Task: estimate the DFT (r2SCAN) result for the (302̄) surface of zirconium vanadium silicide (Zr₂V₃Si₄) (P2₁/c, No. 14).
Answer: γ_surf 2.41 J/m2

Task: estimate the DFT (r2SCAN) result for wadeite-type Rb₂TiSi₃O₉.
Answer: heat of formation -2.97 eV per atom

Task: estimate the hybrid DFT (HSE06) result for copper nickel tantalum oxide (CuNi₇Ta₁₆O₄₈) (P1̄, No. 2) (remark: the magnetic order is undecided).
Answer: net magnetic moment μ 0.01 μ_B/atom

Task: estimate the DFT (r2SCAN) result for vanadium ruthenium silicide (VRu₄Si₃) (Im3̄m, No. 229).
Answer: density ρ 8.93 g/cm³, energy relative to the most stable decomposition products 9 meV/atom, E_coh 6.13 eV per atom and density of states at the Fermi level 0.36 per eV per atom

Q: What does DFT (r2SCAN) give for the (010) surface of Ho2PSe (Pmmn) (remark: on (010), N next to Ho, H to Ho and P)?
A: The DFT-r2SCAN reaction barrier for NH₃ dissociation from the adsorbed molecular precursor is 1.30 eV, the E_a(NH₃(g) dissociative adsorption, r2SCAN) is 0.31 eV and the TS energy for NH₃ bond scission calculated with the r2SCAN meta-GGA is 0.306 eV.

Task: estimate the DFT (LDA) result for neodymium nickel germanide (NdNi₆Ge₄) (P6̄m2, No. 187).
Answer: heat of formation -0.54 eV per atom

Task: estimate the DFT (r2SCAN) result for the (010) surface of ZrCuSn (Pnma) (remark: on (010), next to Cu and Zr).
Answer: DFT-r2SCAN energy of side-by-side H₂ dissociation products -2.34 eV

Q: What does DFT (r2SCAN) give for the (211) surface of Mo2Si (I4/mcm)?
A: The γ_surf is 2.45 J/m2.

Q: What does DFT (r2SCAN) give for the (411) surface of Ga15SbN16 (Im-3m) (remark: perhaps lowered by a distortion)?
A: The γ_surf is 0.74 J/m2.

Task: estimate the DFT (r2SCAN) result for Hf₂Au intermetallic (I4/mmm, No. 139).
Answer: heat of formation -0.46 eV per atom

Task: estimate the DFT (r2SCAN) result for the (10-17) surface of Hf4BN2 (R-3m).
Answer: γ_surf 1.70 J/m2

Task: estimate the DFT (r2SCAN) result for the (110) surface of lanthanum gadolinium tantalum oxide (LaGd₃Ta₁₂O₃₆) (Cm, No. 8) (remark: may be polar).
Answer: γ_surf 1.62 J/m2

Task: estimate the DFT (r2SCAN) result for cubic CaSiO₃ perovskite.
Answer: position of the hole polaron level relative to the valence band edge 1.28 eV and hole self-trapping energy 0.208 eV

Task: estimate the r2SCAN+U result for Cr4Sn3AsP8O32 (Cm).
Answer: heat of formation -2.22 eV per atom

Q: What does GW (G0W0@r2SCAN) give for Bi₂GeSe₄ (R3m, No. 160) (start: r²SCAN)?
A: The theoretical VBM–CBM gap is 0.44 eV.

Task: estimate the r2SCAN+U result for Na32Mn7O28(CO4) (P1).
Answer: density ρ 2.91 g/cm³ and energy relative to the most stable decomposition products 40 meV/atom

Task: estimate the hybrid DFT (HSE06) result for ZrOSe (P2₁3, No. 198).
Answer: theoretical minimum direct band gap 3.62 eV and theoretical SOC-corrected band gap 2.80 eV

Q: What does DFT (r2SCAN) give for Ti3C2 (C2/m)?
A: The density ρ is 4.61 g/cm³, the E_coh is 6.68 eV per atom and the density of states at the Fermi level is 0.502 per eV per atom.

Q: What does r2SCAN+rVV10 give for Ba₂(O₂)F₂ (C2/m, No. 12)?
A: The net magnetic moment μ is 0.00 μ_B/atom.

Task: estimate the r2SCAN+rVV10 result for CdIn2GeAs4 (I-42m).
Answer: theoretical minimum direct band gap 0.14 eV

Q: What does DFT (r2SCAN) give for cadmium zinc sulfide (CdZn₂S₃) (Cc, No. 9)?
A: The density ρ is 4.40 g/cm³, the energy relative to the most stable decomposition products is 10 meV/atom and the E_coh is 3.06 eV per atom.

Task: estimate the r2SCAN0 result for iron hafnium zirconium oxide (FeHf₁₄ZrO₃₂) (P1, No. 1).
Answer: density ρ 9.61 g/cm³ and energy relative to the most stable decomposition products 48 meV/atom

Task: estimate the r2SCAN+rVV10 result for Bi4SeS5 (P21/m).
Answer: heat of formation -0.45 eV per atom

Task: estimate the DFT (r2SCAN) result for the (112) surface of WMn2B4 (Immm).
Answer: workfunction 4.75 eV